At the r²SCAN+rVV10 level, Cs2 F4 I2 Ru1 (C2/m) shows a volume of 27.6 Å³/atom.
According to r²SCAN+rVV10, Cs2LaGaCl6 (Fm-3m) has a volume of 35.2 Å³/atom.